Computed values

Formula & System & Functional & Remark & BE(Rh 3d5/2) relative to the Fermi edge with single-line experimental calibration [eV] & Rh 3d5/2 CLS relative to the substrate component [eV] & Rh 3d5/2 core-level shift excluding final-state screening, relative to the same line of the substrate [eV] & Relaxation contribution to the Rh 3d5/2 chemical shift with respect to the substrate peak [eV] \\
\hline
clean Rh(111) & surface Rh atom (bonded to 9 Rh, and to O of the adsorbate; 0.1 Å above the adsorbate-free surface's top heavy atom) beside intact adsorbed HCOOH, θ = 1.01 nm⁻² & r2SCAN ΔSCF on r2SCAN+rVV10 geometries & at best metastable, as a reacted form is lower & 307.08 & -0.14 & -0.22 & 0.08 \\